rVV10 run on C4H12Br4CuN2 (C2/c, no. 15), at 12 GPa finished: highest spin moment of any atom = 0.407 Bohr magnetons